First-principles data

formula & system & theory & remark & result \\
\hline
low-density amorphous structure of InGaZnO$_{4}$ at 5.53 grams per cubic centimetre & O atom (bonded to 1 In, 1 Ga and 2 Zn; 3.15 Å from the defect) at an O vacancy holding one H (charge -1; as H on metal; the missing O was bonded to 2 In and 1 Ga; nearest metals In at 1.9 Å, Ga at 1.9 Å, In at 2.1 Å, Zn at 3.9 Å and Zn at 3.9 Å) & LAK on r²SCAN geometries & such values missed their lab check; a learned potential made the glass; metals trap two of the electrons, and in HSE06 such forms are almost never as stable as charge +1 & ¹⁷O quadrupole coupling C_Q (eQV_zz/h) -2.72 MHz \\
a-InGaZnO (In:Ga:Zn = 2:1:1) & O atom (bonded to 3 In and 1 Ga; 3.97 Å from the defect) at interstitial H (charge -1; as a hydroxyl; nearest metals Ga at 2.4 Å, Ga at 2.7 Å, In at 2.7 Å, Ga at 2.8 Å and Ga at 3.1 Å) & DFT (r2SCAN) & such values missed their lab check; a learned potential made the glass; the structure isn't a minimum in HSE06; it may ionize in a larger cell; metals trap two of the electrons, and in HSE06 such forms are almost never as stable as charge +1 & ¹⁷O quadrupole coupling C_Q (eQV_zz/h) 0.65 MHz; quadrupolar asymmetry parameter η$_{Q}$ 0.61 \\
a-InGaZnO (In:Ga:Zn = 3:1:1) & O atom (bonded to 2 In and 1 Ga; 3.29 Å from the defect) at interstitial H (charge +1; as a hydroxyl; nearest metals In at 2.4 Å, In at 2.8 Å, Zn at 2.8 Å, In at 2.8 Å and In at 2.9 Å) & LAK on r²SCAN geometries & such values missed their lab check; a learned potential made the glass & ¹⁷O quadrupole coupling C_Q (eQV_zz/h) 4.69 MHz \\
a-InGaZnO (In:Ga:Zn = 1:1:2) & O atom (bonded to 2 In, 1 Ga and 1 Zn; 2.81 Å from the defect) at an O vacancy holding one H (charge -1; as H on metal; the missing O was bonded to 1 Ga and 2 Zn; nearest metals Zn at 1.6 Å, Zn at 1.9 Å, Ga at 2.0 Å, Zn at 2.9 Å and Ga at 3.3 Å) & DFT (r2SCAN) & such values missed their lab check; a learned potential made the glass; it may ionize in a larger cell; metals trap two of the electrons, and in HSE06 such forms are almost never as stable as charge +1 & ¹⁷O quadrupole coupling C_Q (eQV_zz/h) 3.92 MHz; quadrupolar asymmetry parameter η$_{Q}$ 0.37 \\